Q: What does r²SCAN give for Pb substituting for Sc in AlB2-type ScB2 in P6/mmm (6.25% Pb)?
A: The unit-cell edge length a is 3.138 Å, the unit-cell parameter c is 3.588 Å, the average of the 12 shortest interatomic distances from the doping site is 2.665 Å and the relative change in mean atomic volume is 1.461 %.